Computed values

r²SCAN predicts that CaAg2As2 (I4/mmm) has a ρ × λ parallel to the c axis of 14.28 10⁻¹⁶ Ω m². r²SCAN predicts that Ta3C2 (P-3m1) has a ρ × λ parallel to the c axis of 14.25 10⁻¹⁶ Ω m². GGA-PBEsol predicts that TiPtAu2 (P4/mmm) (remark: doubtful: two programs disagree under PBEsol) has a ρ × λ parallel to the c axis of 14.15 10⁻¹⁶ Ω m². GGA-PBEsol gives Ba2Al3Si (P-6m2) (on the lattice of Ba2Ga3Si) a ρ × λ parallel to the c axis of 78.00 10⁻¹⁶ Ω m². GGA-PBEsol predicts that SrZn₂SnGe (I4mm, #107) has a ρ × λ parallel to the c axis of 32.25 10⁻¹⁶ Ω m². r²SCAN gives MoCu₂ (P6/mmm, #191) a ρ × λ parallel to the c axis of 5.726 10⁻¹⁶ Ω m². GGA-PBEsol gives BaPtSn₃ (I4mm, #107) a ρ × λ parallel to the c axis of 25.61 10⁻¹⁶ Ω m². SOGGA predicts that Ga₂Al (P4/mmm, #123) has a ρ × λ parallel to the c axis of 5.830 10⁻¹⁶ Ω m². GGA-PBEsol predicts that Ti₃Zn₂Ga (P3̄m1, #164) has a ρ × λ parallel to the c axis of 13.61 10⁻¹⁶ Ω m². r²SCAN gives SrLa₂Ag (P4mm, #99) a ρ × λ parallel to the c axis of 24.55 10⁻¹⁶ Ω m². r²SCAN gives IrO2 (P42/mnm) (-3% uniaxial strain along [001]) a ρ × λ parallel to the c axis of 17.43 10⁻¹⁶ Ω m², a strain energy E_s of 15.31 meV atom⁻¹ and a uniaxial stress σ (positive in tension) of -14.90 GPa. r²SCAN gives ScLa₂Zn₃ (P4/mmm, #123) a ρ × λ parallel to the c axis of 25.40 10⁻¹⁶ Ω m². r²SCAN gives Ru2SiP (P4/mmm) a ρ × λ parallel to the c axis of 11.49 10⁻¹⁶ Ω m². r²SCAN predicts that Mg₂RuGa₃ (R3̄m, #166) has a ρ × λ parallel to the c axis of 19.09 10⁻¹⁶ Ω m². r²SCAN gives Hf₂Mo (P4/mmm, #123) a ρ × λ parallel to the c axis of 16.71 10⁻¹⁶ Ω m². r²SCAN predicts that ε-NiIn has a ρ × λ parallel to the c axis of 6.088 10⁻¹⁶ Ω m². r²SCAN gives SrMgCuGa (R3m, #160) a ρ × λ parallel to the c axis of 28.13 10⁻¹⁶ Ω m². GGA-PBEsol predicts that Ba₂Zn₂SiAl (P6̄m2, #187) (on the lattice of Ba2Zn2SiSn) has a ρ × λ parallel to the c axis of 144.1 10⁻¹⁶ Ω m². r²SCAN predicts that AgAuIn₂ (P3̄m1, #164) (remark: doubtful) has a ρ × λ parallel to the c axis of 10.55 10⁻¹⁶ Ω m². r²SCAN gives TiRh₂Al (P4/mmm, #123) (remark: doubtful) a ρ × λ parallel to the c axis of 33.12 10⁻¹⁶ Ω m². EV93 predicts that NbSi₂C₃ (P3m1, #156) has a ρ × λ parallel to the c axis of 17.68 10⁻¹⁶ Ω m². r²SCAN predicts that W₅Mo (P4/mmm, #123) (on the lattice of Nb5Mo) has a ρ × λ parallel to the c axis of 10.17 10⁻¹⁶ Ω m². GGA-PBEsol gives AgSn₂ (P6₃/mmc, #194) a ρ × λ parallel to the c axis of 8.973 10⁻¹⁶ Ω m². r²SCAN predicts that Ti₂HfRh₃ (P4/mmm, #123) has a ρ × λ parallel to the c axis of 20.88 10⁻¹⁶ Ω m².